{"compound": "CrPt7", "space_group": "Fm-3m", "system": "Fe_Pt (next to 12 Pt), 14.3% Fe doping", "method": "DFT-PBEsol", "density of states within about 0.4 eV of the Fermi level [states/eV per atom]": 1.039, "spin polarisation near the Fermi level [%]": 9.14, "net spin moment of the cell [μB]": 7.145, "largest spin moment on one atom [μB]": 3.328}
{"compound": "SrNi11AuB6", "space_group": "Cm", "method": "DFT-PBEsol", "density of states within about 0.4 eV of the Fermi level [states/eV per atom]": 0.491}
{"compound": "ScPt5P", "space_group": "P4/mmm", "system": "neutral Va_Sc, 28-site supercell", "method": "LAK", "density of states within about 0.4 eV of the Fermi level [states/eV per atom]": 0.344}
{"compound": "Au3InGaSn", "space_group": "P21/m", "system": "neutral Va_Au (next to 3 Au, 3 Ga, 3 In and 1 Sn), 24-site supercell", "method": "DFT (r2SCAN)", "density of states within about 0.4 eV of the Fermi level [states/eV per atom]": 0.339}
{"compound": "HfTi2V2N5", "space_group": "I4/mmm", "system": "Zr_Hf, 1 in every 5 substituted", "method": "hybrid DFT (HSE06)", "remark": "doubtful: the cells may differ in a second way, such as a distortion that only some of them made, so their differences needn't come from the stated change", "density of states within about 0.4 eV of the Fermi level [states/eV per atom]": 0.241}
{"compound": "Hf3Zr2C2N3", "space_group": "C2/m", "system": "Bi_Hf (next to 3 C and 3 N), 1 in every 9 substituted", "method": "DFT-PBEsol", "density of states within about 0.4 eV of the Fermi level [states/eV per atom]": 0.229}
{"compound": "HfRhNi2", "space_group": "P4/mmm", "system": "neutral C_i, 32-site supercell", "method": "optPBE-vdW", "density of states within about 0.4 eV of the Fermi level [states/eV per atom]": 0.595, "net spin moment of the cell [μB]": 0.000, "largest spin moment on one atom [μB]": 0.000}
{"compound": "NiCu2Al", "space_group": "Cm", "system": "neutral Cu_Ni, 36-site supercell", "method": "r2SCAN+rVV10", "density of states within about 0.4 eV of the Fermi level [states/eV per atom]": 0.436}